* ordered Ga$_{0.25}$In$_{0.75}$Sb$_{0.75}$As$_{0.25}$ (Aem2): DFT-PBEsol mean distance from Sb to its 4 nearest neighbours 2.775 Å